According to DFT (r2SCAN), VFe5CoPd [P4/mmm, #123] has a shear elastic modulus of 79 GPa and a tensile modulus of 204 GPa.
At the DFT (r2SCAN) level, LiAlC [Fddd] shows an electronic part of the relative permittivity at the r²SCAN level of 6.73.
According to r²SCAN+U, CaMnGeO4 [Pnma, #62] has a computed E_g of 2.45 eV.
According to hybrid DFT (HSE06), Zn3(BO3)2 [R-3c] has a net magnetic moment μ of 0.00 μB per atom.
According to r²SCAN+D4, YGeTe [P-3m1, #164] has a heat of formation of -0.97 eV atom⁻¹.
According to r²SCAN+rVV10, SrLaIn2As3 [P63mc, #186] has a volume per atom of 28.7 Å^3/atom.
According to RPBE, the (0001) facet of Bi2In2Se5 [P-3m1, #164] has a ΔE_ads(CO) at the RPBE level of -0.01 eV.
At the DFT (r2SCAN) level, Ca4Zr4N7 [R3m] shows a heat of formation of -1.61 eV atom⁻¹.